DFT results

Crystal, Space group, Case, Method, Remark, Result
IrY2LaO7, Cmcm, -, DFT (r2SCAN), -, mean atomic volume 13.3 Å^3/atom
CrTa2S6, C2/m, "two-dimensional (2D) nanosheet, thickness 1 layer", HSEsol, doubtful: this k-mesh is coarse for a metal, E_vac − EF 5.35 eV
TaSr3LiO6, R-3c, "neutral Li-on-Ta antisite defect (Li_Ta), simulation box of 44 atoms", DFT (r2SCAN), -, average outward displacement of the defect's nearest neighbors 0.031 Å; maximum atomic displacement in the host lattice 0.217 Å
Mg2Ge, P31m, -, HISS, -, electronic density of states near the Fermi level (within about 0.4 eV) 0.149 states/eV per atom